DFT results

* tetragonal CdPb₂SSe₂ (I4mm): hybrid DFT (HSE06) computed energy gap 0.44 eV
* BAl3P3Sb (Pmm2): PET-MAD-S 1.6 (machine-learned potential) θ_D from the mean sound velocity 452.4 K
* orthorhombic Pt₃Ag₂La (Cmmm): DFT (PBEsol) polycrystalline longitudinal sound velocity 4.018 km/s, isotropic aggregate V_S 2.034 km/s, θ_D from the mean sound velocity 254.2 K
* Y2MgAl (P4/mmm): rSCAN electronic density of states near the Fermi level (within about 0.2 eV) 0.558 states/eV per atom, avg. Fermi velocity v_F 3.461 10⁵ m/s
* NbAlN2 (P3m1): RPA@r2SCAN (remark: doubtful: it includes the strain energy of another functional's geometry) formation energy from the elements -0.91 eV/atom
* monoclinic V₄Ta₂N₃ (C2/m): DFT (LDA) formation energy from the elements -1.21 eV/atom
* rhombohedral Hg₂SeTe (R3m): DFT (PBEsol) computed energy gap 0.00 eV
* tetragonal AlAgTa (P4/nmm): rMS-RPBEl (remark: doubtful: it includes the strain energy of another functional's geometry) formation energy from the elements -0.10 eV/atom
* TaW3 (Immm): DFT (PBEsol) electronic density of states near the Fermi level (within about 0.2 eV) 0.353 states/eV per atom, avg. Fermi velocity v_F 8.135 10⁵ m/s, isotropic shear modulus μ (Hill approximation) 132.8 GPa, VRH-averaged elastic modulus E 346.3 GPa, ħω_p (directional average) 6.855 eV, mean ρ_0 × λ over crystal directions 10.04 10⁻¹⁶ Ω m²
* Ca3CdO4 (Pm-3m): DFT (LDA) (remark: doubtful: it includes the strain energy of another functional's geometry) formation energy from the elements -2.81 eV/atom
* tetragonal GaSr₅ (P4/mmm), on the lattice of Ca5Ga: DFT (r2SCAN) (remark: doubtful) ρ_ab (phonon-limited, 300 K) 84.74 μΩ cm, ρ_ph(300 K) along c 293.3 μΩ cm, dimensionless electron–phonon coupling λ_el-ph 0.518, mean free path of electrons at room temperature 3.709 nm
* rhombohedral VHf₂C₂ (R3̄m): DFT (LDA) mean atomic volume 12.7 Å3/atom
* Mg2NbPd3 (P4/mmm): r2SCAN+rVV10 electronic density of states near the Fermi level (within about 0.2 eV) 0.384 states/eV per atom
* Rb2MnI4 (I4/mmm), -1.5% biaxial strain in the (001) plane: DFT (PBEsol) magnetic moment 0.00 Bohr magnetons per atom
* monoclinic AuAgCu₁₀ (C2/m): r2SCAN+SOC formation energy from the elements 0.02 eV/atom
* La5Au (P4/mmm): DFT (r2SCAN) mean atomic volume 33.3 Å3/atom
* cubic PtRh (Pm3̄m): rVV10 electronic density of states near the Fermi level (within about 0.2 eV) 1.760 states/eV per atom, avg. Fermi velocity v_F 3.183 10⁵ m/s
* rhombohedral AlGaNAs (R3m): DFT (PBEsol) mean atomic volume 16.0 Å3/atom
* YAu2Ge2 (I4/mmm): OFR2 mean atomic volume 19.4 Å3/atom
* cubic ZnCu₂Zr (Fm3̄m): r2SCAN+SOC formation energy from the elements -0.25 eV/atom
* monoclinic In₃AlP₃Sb (Pm), +2.4% uniaxial strain along [100]: hybrid DFT (HSE06) mean atomic volume 26.5 Å3/atom
* hexagonal RuTa₂N (P6̄m2): MS-PBEl electronic density of states near the Fermi level (within about 0.2 eV) 0.876 states/eV per atom, avg. Fermi velocity v_F 2.944 10⁵ m/s
* rhombohedral AlFe₄VGe₂ (R3̄m): DFT (PBEsol) formation energy from the elements -0.37 eV/atom
* monoclinic CdBa₂C₃N₆ (C2/m): DFT (PBEsol) density 4.091 g/cm^3, mean distance to the closest neighbouring atom 1.585 Å, unit cell dimension a 6.918 Å, lattice constant b 11.96 Å, c-axis lattice parameter 5.551 Å, conventional unit-cell parameter β 116.3 deg